Computed values

Compound	System	Theory	Remark	Result
O at the coincidence interface of Ru(0001) with β-Si3N4(0001)	one solute atom per 1.58 nm², matched at 25:3 surface cells, rotated by 30°, Si3N4 strained by 2.6% and 2.6%	DFT (PBEsol)	not checked against measurements; an idealized interface, with no sites tried inside the Si3N4	segregation energy from an interstitial site in bulk Ru (negative if bound) (most stable site) -3.16 eV
O at the Σ7 symmetric tilt grain boundary with [0001] tilt axis and (21-30) boundary plane in hcp Ru	one solute per 0.61 nm² of boundary area	RPBE	the same calculation in r2SCAN missed its lab check	segregation energy from an interstitial site in bulk Ru (negative if bound) (most stable site) -1.88 eV
O dopant at the coincident-lattice interphase boundary between Ru(0001) and body-centred cubic Ta(110)	minimum-energy interstitial site, Γ = 1/(0.76 nm²), surface cells 6:5, twist θ = 19.5°, strain ε(Ta) = 0.2% and -1.8%	r2SCAN meta-GGA	not checked against measurements; an idealized interface, with no sites tried inside the Ta	segregation energy from an interstitial site in bulk Ru (negative if bound) -4.77 eV
B segregant at the N-terminated Ru(0001)/TiN(111) coincidence interface	solute occupying an Ru site 1.6 Å from the interface plane, one per 1.01 nm², surface cells matched 16:13, rotated by 13.9°, TiN strained 0.3% and 0.3%	r2SCAN meta-GGA	not checked against measurements; an idealized interface, with no sites tried inside the TiN; the solute relaxes over 1 Å off that site	segregation energy from an interstitial site in bulk Ru (negative if bound) -0.48 eV
N at the coincidence interface of Ru(0001) with Ta-terminated WC-type TaN(0001)	one solute atom per 1.01 nm², matched at 16:13 surface cells, rotated by 13.9°, TaN strained by 2.2% and 2.2%	DFT (PBEsol)	not checked against measurements; an idealized interface, with no sites tried inside the TaN	segregation energy from an interstitial site in bulk Ru (negative if bound) (most stable site) -3.03 eV
B at the coincidence interface of Ru(0001) with Al-terminated α-Al2O3(0001)	one solute atom per 0.76 nm², with Al2O3 strained -1.6% and -1.6% to fit a 3:1 surface-cell match at 30° rotation	DFT (PBEsol)	not checked against measurements; an idealized interface, with no sites tried inside the Al2O3; the cell's two interfaces act on each other across the thin layer; a lower structure may exist	segregation energy from an interstitial site in bulk Ru (negative if bound) (most stable site) -0.52 eV
N at the coincidence interface of Ru(0001) with N-terminated wurtzite AlN(000-1)	most stable interstitial site, one solute atom per 0.76 nm², matched at 4:3 surface cells, rotated by 30°, AlN strained by 0.5% and 0.5%	r2SCAN meta-GGA	not checked against measurements; an idealized interface, with no sites tried inside the AlN	segregation energy from an interstitial site in bulk Ru (negative if bound) -0.59 eV
N at the Ru(0001)/O-terminated α-quartz SiO2(0001) coincidence interface	one solute atom per 0.82 nm², with SiO2 strained -0.9% and -0.9% to fit a 13:4 surface-cell match at 13.9° rotation	r2SCAN meta-GGA	not checked against measurements; an idealized interface, with no sites tried inside the SiO2	segregation energy from an interstitial site in bulk Ru (negative if bound) (most stable site) -1.93 eV